Computed values

With HISS, we obtain for O vacancy near the amorphous HfO$_2$/amorphous InGa$_3$Zn$_2$O$_8$ interface (distance to interface 2 = 6.3 Å, in a-InGa$_3$Zn$_2$O$_8$, nearest neighbors 3 × Ga, 1 × Zn) (remark: one site in one model; a metastable level in HSE06; the glass itself may hold the carrier; a nearby site is lower; a lower state of another sort isn't counted; a lower structure may be missing; the same calculation in HSE06 missed its lab check) a trap energy E$_T$ − E$_V$ for the +2/+1 transition, with respect to the a-InGa$_3$Zn$_2$O$_8$ valence band of 3.50 eV.
Calculations on interstitial O near the interface of amorphous Al2O3 on amorphous InGa3Zn2O8 (2.9 Å into the amorphous Al2O3 from interface 2, bonded to 4 Al at charge +2, bonded to 3 Al at charge -2) with r2SCAN meta-GGA (remark: one site in one model; the glass itself may hold the carrier; the same calculation in HSE06 missed its lab check) yield a trap energy E$_T$ − E$_V$ for the 0/-2 transition, with respect to the a-InGa$_3$Zn$_2$O$_8$ valence band of 1.04 eV.